IGZO (InGaZnO₄) (P2/m), Ga vacancy defect adjacent to a substitutional Sn impurity at the Ga site, Ga and Zn ordered in rows, charge -2, atom: O with 2 Zn at 1.91 Å and 1 Sn at 1.98 Å, 2.0 Å from the defect by HSE06 ΔSCF on r²SCAN geometries (remark: such values missed their lab check) -> core-level O 1s binding-energy shift (relative to the same site in the perfect crystal) -1.16 eV, core-level O 1s binding-energy shift (relative to the mean over O's sites in the perfect crystal) -1.10 eV
α-cristobalite SiO2(101) with 4.9 single silanols per nm², O atom (in a molecule with no bond to the surface; bonded to H and C; donating an H bond to O) of intact adsorbed tBuCOOH, coverage 0.61 per nm² by PBEsol ΔSCF on r²SCAN+rVV10 geometries (remark: not checked against measurements) -> core-level O 1s binding-energy shift (relative to O bonded to H and C in gaseous tBuCOOH) -0.51 eV
non-crystalline In-Zn oxide of metal composition In:Zn = 1:3, O atom (of a hydroxyl; neighbours Zn at 1.96 Å (which has 4 O), Zn at 2.06 Å (4 O), In at 2.27 Å (6 O); H at 1.007 Å; 1.01 Å from the defect) at interstitial H (charge -1; as a hydroxyl; nearest metals In at 2.3 Å, Zn at 2.4 Å, Zn at 2.6 Å, In at 2.7 Å and Zn at 2.7 Å) by HSE06 ΔSCF on r²SCAN geometries (remark: a learned potential made the glass; it may ionize in a larger cell; metals trap two of the electrons, and in HSE06 such forms are almost never as stable as charge +1; without the cell's charged background, about 0.2 eV higher per unit of positive charge) -> core-level O 1s binding-energy shift (relative to its element's mean in the defect-free film) 1.79 eV
non-crystalline Ga-Zn oxide of metal composition Ga:Zn = 5:1, O atom (of a hydroxyl; neighbours Ga at 1.85 Å (which has 4 O), Zn at 2.01 Å (5 O); H at 0.966 Å; 0.97 Å from the defect) at interstitial H (charge +1; as a hydroxyl; nearest metals Ga at 2.5 Å, Zn at 2.6 Å, Ga at 2.8 Å, Ga at 3.4 Å and Zn at 3.5 Å) by HSE06 ΔSCF on r²SCAN geometries (remark: a learned potential made the glass; includes a lasting rearrangement of the glass; without the cell's charged background, about 0.2 eV higher per unit of positive charge) -> core-level O 1s binding-energy shift (relative to its element's mean in the defect-free film) 1.29 eV
m-hafnium oxide, C at an interstitial site, charge +4, atom: O with 1 C at 1.39 Å and 3 Hf at 2.22 to 2.81 Å, 1.4 Å from the defect by r²SCAN ΔSCF (remark: such values missed their lab check) -> core-level O 1s binding-energy shift (relative to the same site in the perfect crystal) 3.02 eV, core-level O 1s binding-energy shift (relative to the mean over O's sites in the perfect crystal) 2.77 eV, initial-state part of the O 1s shift (relative to the same site in the perfect crystal) 2.55 eV, final-state (screening) part of the O 1s shift (relative to the same site in the perfect crystal) 0.47 eV
SiO₂ on (001)-oriented Si₀.₅Ge₀.₅ strained to match the silicon lattice, O atom (bonded to 2 Si at 1.59 to 1.64 Å with an angle of 155°; 2.7 Å from the defect's centre; 0.3 Å into the amorphous SiO2 from the interface) at an O vacancy with added N (charge -1; 0.1 Å into the Si0.5Ge0.5 from the interface) in a stack by r²SCAN ΔSCF on HSE06 geometries (remark: atoms' shifts narrowly missed their lab check; one small model of the interface; the alloy is an ordered stand-in; includes a wider rearrangement of the stack; atoms move off their sites) -> core-level O 1s binding-energy shift (relative to the mean line inside the amorphous SiO2 without the defect) -1.63 eV
amorphous HfO2 between TiN(001) electrodes, O atom (bonded to 3 Hf at 2.12 to 2.42 Å and 1 Ti at 2.14 Å; 2.5 Å from the defect's centre; 2.2 Å into the amorphous HfO2 from the electrode's outer plane) at an O vacancy (4.3 Å into the amorphous HfO2 from the electrode's outer plane) in a stack by PBEsol ΔSCF on r²SCAN geometries (remark: atoms' shifts narrowly missed their lab check; one small model of the interface; the stack has a lower, rebuilt form; the shift's zero is unsure by a few tenths of an eV) -> core-level O 1s binding-energy shift (relative to the mean line 3 to 5.5 Å from the metal in the amorphous HfO2 without the defect) -0.31 eV, initial-state part of the O 1s shift (relative to the mean line 3 to 5.5 Å from the metal in the amorphous HfO2 without the defect) 0.01 eV, final-state (screening) part of the O 1s shift (relative to the mean line 3 to 5.5 Å from the metal in the amorphous HfO2 without the defect) -0.32 eV
HfO₂/SiO₂ gate stack on Si₀.₇₅Ge₀.₂₅(001) biaxially strained to Si, O atom (bonded to 1 P at 1.63 Å and 1 Si at 1.64 Å with an angle of 151°; bonded to the added P; at the Si0.75Ge0.25/SiO2 interface at the channel's lower face) at a Si dangling bond (backed by two Ge and one O) with P in place of the Si (charge 0; 0.3 Å into the Si0.75Ge0.25 from the Si0.75Ge0.25/SiO2 interface at the channel's lower face) in a stack by PBEsol ΔSCF on HSE06 geometries (remark: atoms' shifts narrowly missed their lab check; one small model of the interface; the alloy is an ordered stand-in) -> core-level O 1s binding-energy shift (relative to the same atom without the defect) 0.18 eV, initial-state part of the O 1s shift (relative to the same atom without the defect) 0.41 eV, final-state (screening) part of the O 1s shift (relative to the same atom without the defect) -0.23 eV
non-crystalline In-Zn oxide of metal composition In:Zn = 1:5, O atom (of a hydroxyl; neighbours Zn at 2.02 Å (which has 4 O), Zn at 2.04 Å (4 O), Zn at 2.20 Å (5 O); H at 0.972 Å; 0.97 Å from the defect) at interstitial H (charge +1; as a hydroxyl; nearest metals Zn at 2.4 Å, Zn at 2.4 Å, Zn at 2.6 Å, Zn at 2.7 Å and Zn at 2.7 Å) by r²SCAN ΔSCF (remark: a learned potential made the glass; without the cell's charged background, about 0.2 eV higher per unit of positive charge) -> core-level O 1s binding-energy shift (relative to its element's mean in the defect-free film) 1.87 eV
amorphous In-Zn oxide (In:Zn = 1:2), O atom (neighbours Zn at 1.92 Å (which has 3 O), Zn at 1.96 Å (4 O), Zn at 2.03 Å (4 O), Zn at 2.06 Å (5 O); 2.75 Å from the defect) at an O vacancy (charge +2; the missing O was bonded to 1 In and 3 Zn; nearest metals In at 2.3 Å, Zn at 2.4 Å, Zn at 2.5 Å, Zn at 2.7 Å and Zn at 3.3 Å) by r²SCAN ΔSCF (remark: not checked against measurements; a learned potential made the glass; without the cell's charged background, about 0.2 eV higher per unit of positive charge) -> core-level O 1s binding-energy shift (relative to its element's mean in the defect-free film) 0.52 eV
(001)-oriented monoclinic HfO₂ on amorphous SiO₂, O atom (bonded to 1 Si at 1.71 Å and 2 Hf at 2.10 to 2.12 Å; 2.1 Å from the defect's centre; 0.5 Å into the monoclinic HfO2 from the interface) at an O vacancy (charge +2; 2.6 Å into the monoclinic HfO2 from the interface) in a stack by HSE06 ΔSCF (remark: atoms' shifts narrowly missed their lab check; one small model of the interface) -> core-level O 1s binding-energy shift (relative to the mean line inside the monoclinic HfO2 without the defect) 1.84 eV